InAlBaPo<sub>4</sub> in P4<sub>2</sub>22, tetragonal by SOGGA (remark: doubtful: the gap is so narrow that the bands may be inverted) => conduction-band effective mass 0.19 m_e
Rb4HfS4 in I-42m by GW (G0W0@r2SCAN) => computed energy gap 4.38 eV
KOH in R3m, rhombohedral by SevenNet-l3i5 (machine-learned potential) (remark: doubtful: the cell is unstable against strain in DFT) => shear modulus (VRH average) 5.67 GPa, Young's modulus (Voigt–Reuss–Hill average) 15.29 GPa, elastic tensor component C<sub>11</sub> 31.58 GPa, elastic tensor component C<sub>12</sub> 27.63 GPa, elastic tensor component C<sub>13</sub> 9.97 GPa, elastic tensor component C<sub>33</sub> 15.28 GPa
In3Ga5As7Sb in Pm by PET-OMat-S (machine-learned potential) (remark: without LO-TO splitting) => ω<sub>max</sub>(Γ) 247 cm⁻¹
BaRu2BiP in I4mm by r²SCAN => volume 23.2 Å³ per atom
Co<sub>2</sub>BaGe in P6<sub>3</sub>/mmc, hexagonal by HISS => density of states N(E) averaged over approximately E<sub>F</sub> ± 0.2 eV 0.220 states/eV per atom, DOS spin polarization near E<sub>F</sub> 11.31 %, maximum local spin moment 1.953 μB
InMo<sub>2</sub>C in R3m, rhombohedral by r²SCAN => ρ<sub>calc</sub> 9.072 g/cm^3, mean nearest-neighbour (NN) spacing 2.331 angstrom, a-axis lattice constant 3.095 angstrom, lattice parameter c 21.09 angstrom, mean bond length between the In site and its 13 nearest neighbours 3.070 angstrom
HgB4O7 in Cmcm by SevenNet-0 (machine-learned potential) => shear modulus (VRH average) 88.80 GPa, Young's modulus (Voigt–Reuss–Hill average) 230.0 GPa, VRH Poisson's ratio 0.295, v<sub>L</sub> (polycrystal) 7.296 km/s, v<sub>t</sub> (polycrystal) 3.933 km/s, Debye temperature from elastic constants 638.6 K
Ti5VC6 in C2/m by SevenNet-0 (machine-learned potential) => shear modulus (VRH average) 145.9 GPa, Young's modulus (Voigt–Reuss–Hill average) 374.2 GPa, VRH Poisson's ratio 0.282, v<sub>L</sub> (polycrystal) 9.776 km/s, v<sub>t</sub> (polycrystal) 5.387 km/s, Debye temperature from elastic constants 830.5 K
BiIn<sub>3</sub>O<sub>7</sub> in Cmcm, orthorhombic by SevenNet-0 (machine-learned potential) => lowest q = 0 optical phonon frequency ν<sub>opt</sub> (minus sign if imaginary) -44.61 cm⁻¹
CuAlBaS<sub>3</sub> in Cmcm, orthorhombic by vdW-DF2 (remark: doubtful: it includes the strain energy of another functional's geometry) => E<sub>f</sub> -1.26 eV per atom
Rh<sub>3</sub>Ti<sub>5</sub> in Im-3m, cubic by GGA-PBEsol => volume 14.6 Å³ per atom
Nb<sub>2</sub>C in P-3m1, trigonal, (10-10) in-plane biaxial strain of +1.5% by AM05 => volume 14.1 Å³ per atom
ZnMgC<sub>2</sub>N<sub>4</sub> in R-3m, rhombohedral by HSE (remark: doubtful) => hole effective mass m<sub>h</sub>* harmonically averaged over directions 1.277 m_e
InSc<sub>2</sub>S in R-3m, rhombohedral by MACE-MPA-0 (machine-learned potential) => bulk modulus K 76 GPa
Ir<sub>6</sub>CrZr in P4/mmm, tetragonal by PBEsol+DMFT => computed energy gap 0.00 eV
Al<sub>5</sub>InAs<sub>4</sub>P<sub>2</sub> in P3m1, trigonal by DD-r2SCANH => strong optical absorption onset E<sub>onset</sub> at 10 μm⁻¹ 3.607 eV, spectral reflectance at 589 nm 25.22 %, RI at 589 nm 3.017, extinction coefficient k at 589 nm 0.000, RI at 193 nm 1.988, extinction coefficient k at 193 nm 3.006
SnGe<sub>2</sub>STe<sub>2</sub> in P-3m1, trigonal by PET-OMat-S (machine-learned potential) => volume 26.4 Å³ per atom
Ta<sub>4</sub>Zr<sub>3</sub>C<sub>7</sub> in R3m, rhombohedral, -4.5% (0001) biaxial strain, out-of-plane dimension fixed by GGA-PBEsol => density of states N(E) averaged over approximately E<sub>F</sub> ± 0.4 eV 0.256 states/eV per atom, E<sub>strain</sub> 116.1 meV/atom, average in-plane stress (σ<sub>xx</sub> + σ<sub>yy</sub>)/2 (tensile > 0) -38.99 GPa
ZnHg<sub>3</sub>S<sub>4</sub> in P-43m, cubic, P-43m ordering by mBJ => computed energy gap 1.24 eV
Ni<sub>4</sub>RuCo<sub>3</sub>Si<sub>4</sub> in Pm, monoclinic by GGA-PBEsol (remark: doubtful: the cells may be in different spin or electronic states, so their differences needn't come from the stated change) => density of states N(E) averaged over approximately E<sub>F</sub> ± 0.4 eV 0.779 states/eV per atom
Zr3PtPdNiGa3 in P-62m by GGA-PBEsol => volume 16.5 Å³ per atom
Na<sub>2</sub>H<sub>4</sub>InO<sub>4</sub>Br in P4/nmm, tetragonal by DD-RSH-CAM => computed minimum vertical band gap 6.961 eV
HgSnS<sub>2</sub> in P3m1, trigonal, under an applied pressure of 2 GPa by r²SCAN => volume 28.6 Å³ per atom